Calculated properties

parallel-aligned MoS2 bilayer undergoing in-plane interlayer translation from AbA BcB to AbA CaC registry, -1% in-plane biaxial strain, sites labeled bottom to top, uppercase for anions and lowercase for cations
functional: LDA
remark: not checked against measurements
shear domain wall energy (Frenkel-Kontorova model): 1.119 eV/nm
tensile domain wall energy (Frenkel-Kontorova model): 1.797 eV/nm
tensile DW width (FK model): 5.89 nm